DFT results

PET-OMAD-S (machine-learned potential) predicts that CoNi₂Al₃ (P4/mmm) has a second-order elastic constant C44 of 124.7 GPa, a Poisson's ratio (Hill) of 0.306, a polycrystalline P-wave velocity of 6.513 km s⁻¹, a polycrystalline transverse sound velocity of 3.443 km s⁻¹ and a Debye temperature derived from elastic moduli of 506.5 K.

mBEEF gives GeAs₂STe₃ (R3m) (remark: doubtful: it includes the strain energy of another functional's geometry) an E_f of 0.0 eV atom⁻¹.

DFT-PBEsol predicts that Ge₆S₅Se (C2/m) has a V/N of 19 Å³ per atom.

r2SCAN+D3(BJ) predicts that InSb₃STe₅ (Pm) has a lowest ω_opt(Γ) (< 0 if imaginary) of 33.42 cm^-1.

DFT-PBEsol gives MoMnFeAl (P4mm) (+1.2% (100) biaxial strain) (remark: without LO-TO splitting) a highest-frequency Γ mode without LO–TO splitting of 368 cm^-1.

MACE-MPA-0 (machine-learned potential) predicts that Li₂Zn₃Al (R3̄m) has a maximum zone-centre vibrational frequency of the computational cell of 329.6 cm^-1.

OFR2 gives GeSi3C3Sn (R3m) a density of states within about 0.2 eV of the Fermi energy of 0.123 states/eV per atom.

DFT-HSE06 predicts that YInGaAlP4 (Pm) has an electron effective mass m* of 0.21 mₑ.

DFT-r2SCAN predicts that In3GaTeS3 (Pm) (+1.5% biaxial strain in the (001) plane) has a longest Ga–X distance (X = first-shell neighbor) of 2.700 Å and an out-of-plane strain normal to (001) of -0.495 %.

WC predicts that YHfP₂ (R3̄m) has a density of states within about 0.2 eV of the Fermi energy of 0.359 states/eV per atom and an average electron speed at the Fermi level of 6.732 10⁵ m/s.

DFT-r2SCAN gives ruthenium aluminide (RuAl) (P2/m) a ρ of 7.741 g/cm³, a mean distance to the closest neighbouring atom of 2.550 Å, a unit-cell edge length a of 4.212 Å, a b lattice parameter of 2.934 Å, a unit-cell edge length c of 6.694 Å and a β (conventional cell) of 95.09 deg. In the lab, RuAl (B2, Pm-3m) shows a density of 7.95 g/cm³.

DFT (LDA) predicts that half-Heusler MgPtSb (F4̄3m) has a V/N of 20 Å³ per atom.